TiO<sub>2</sub>(B) (+1.2% uniaxial strain along [001]) was studied in DFT (PBE), where its energy relative to the unstrained structure equals 0.890 meV/atom and its longitudinal stress in uniaxial tension (+) or compression (−) equals 2.086 GPa.

NaBiS<sub>2</sub> (space group P4/mmm, tetragonal) was studied in DFT (PBEsol), where its calculated density equals 5.492 g/cc and its average nearest-neighbor distance equals 2.748 Å.